I41/a BaAu2O4(100) on P63mc ZnO(10-10)
functional: r2SCAN+rVV10 with HSE06 band edges
valence band offset E_v(BaAu2O4) − E_v(ZnO): -0.0111 eV
conduction band offset E_c(BaAu2O4) − E_c(ZnO): 0.472 eV